We ran r2SCAN+rVV10 on CH3 on unpassivated, bare Ru(0001) (coverage 0.99 per nm², intact) and found that its net Bader charge on the adsorbate is -0.32 e, its work function change on adsorption is -0.38 eV and its magnitude of the adsorbate's Hirshfeld spin moment is 0.00 μB.
When SF6 adsorbate on clean α-quartz SiO2(0001), siloxane-terminated (coverage 0.70 per nm², intact) is calculated with r2SCAN+rVV10, the net Bader charge on the adsorbate is -0.01 e and the vacuum level shift on adsorption is -0.02 eV.
When CHCCHCH(C)O* on Mo(111) is calculated with rev-vdW-DF2 (remark: some starts fell apart, so it may be short-lived), the net Bader charge on the adsorbate is -2.71 e, the work function change on adsorption (one adsorbate per 1.2 nm²) is -0.06 eV and the highest harmonic wavenumber of the adsorbate is 2946 cm-1.